| Crystal | System | Theory | Remark | Surface excess energy per unit area relative to the parent crystal, averaged over both sides [J/m²] | Total energy relative to the bulk m-phase (P21/c) [meV per cation] | per-pair energy of adding charges to the surfaces of the bare film (negative means energetically favourable) [eV] |
|---|---|---|---|---|---|---|
| vacuum-separated Hf<sub>0.5</sub>Zr<sub>0.5</sub>O<sub>2</sub> (111) slab containing 5 cation planes and constructed from the non-centrosymmetric orthorhombic structure (space group Pca2_1) | c-axis polar, Hf and Zr planes alternating, 1 O²⁻ moved from the negative face to the positive face per 45 Å² cell | PBEsol on r2SCAN+rVV10 geometries | not checked against measurements; includes the effect of the field from its faces' net charge | 1.351 | 438.0 | 0.006 |